dissociative electron capture by gaseous ZrH₂F₂ to give ZrH₂F + F⁻ by PBE0-D3(BJ)//ωB97X-D3(BJ) (remark: not checked against measurements) => thermochemical threshold energy at 0 K 3.55 eV
electron-attachment-induced fragmentation of vapor-phase TiCl₃(NC₄H₈) into TiCl₂(NC₄H₈)⁻ and neutral Cl, ligand: pyrrolidino by B2GP-PLYP-D3(BJ)//ωB97X-D3(BJ) (remark: not checked against measurements) => thermochemical threshold energy at 0 K 3.29 eV
electron-attachment-induced fragmentation of vapor-phase IrOBr₂ into IrOBr⁻ and neutral Br by r2SCAN-D4//ωB97X-D3(BJ) (remark: not checked against measurements; includes a large, rough spin-orbit shift; a ground state's spin is unsure) => thermochemical threshold energy at 0 K 0.29 eV
gas-phase dissociative ionization e⁻ + Sn(tBu)(NMe2) → Sn(tBu) + NMe2⁺ + 2 e⁻ by ωB97M-V//ωB97X-D3(BJ) (remark: not checked against measurements; a ground state's spin is unsure; the ion is taken intact, though it has a lower isomer) => thermochemical threshold energy at 0 K 11.44 eV
dissociative electron capture by gaseous IrHCl₃ to give IrCl₃ + H⁻ by r2SCAN-D4//ωB97X-D3(BJ) (remark: not checked against measurements) => thermochemical threshold energy at 0 K 1.99 eV
the gas-phase dissociative electron attachment e⁻ + SeH(NMe2) → Se(NMe2) + H⁻ by B2GP-PLYP-D3(BJ)//ωB97X-D3(BJ) (remark: not checked against measurements) => thermochemical threshold energy at 0 K 2.11 eV
gas-phase dissociative ionization e⁻ + SiMeBr3 → SiBr3⁺ + CH3 + 2 e⁻ by ωB97M-V//ωB97X-D3(BJ) (remark: not checked against measurements) => thermochemical threshold energy at 0 K 11.44 eV
gas-phase dissociative ionization e⁻ + AlCl2(NHtBu) → AlCl(NHtBu)⁺ (rearranged) + Cl + 2 e⁻ by r2SCAN-D4//ωB97X-D3(BJ) (remark: not checked against measurements) => thermochemical threshold energy at 0 K 11.59 eV
gas-phase dissociative ionization e⁻ + AlMePh → AlMe + Ph⁺ + 2 e⁻ by PBE0-D3(BJ)//ωB97X-D3(BJ) (remark: not checked against measurements) => thermochemical threshold energy at 0 K 10.65 eV
gas-phase DI process e⁻ + B(CF₃)₃ → B(CF₃)₂⁺ + CF₃ + 2e⁻ accompanied by isomerization of the fragment ion by ωB97M-V//ωB97X-D3(BJ) (remark: not checked against measurements) => thermochemical threshold energy at 0 K 9.94 eV
gas-phase dissociative electron attachment e⁻ + Co(allyl)(CO)3 → Co(CO)3⁻ + allyl by PBE0-D3(BJ)//ωB97X-D3(BJ) (remark: not checked against measurements; the double hybrid and the other functionals disagree) => thermochemical threshold energy at 0 K 0.53 eV
the gas-phase ion-pair formation e⁻ + CuHF → CuH⁺ + F⁻ + e⁻ by PBE0-D3(BJ)//ωB97X-D3(BJ) (remark: not checked against measurements) => thermochemical threshold energy at 0 K 9.47 eV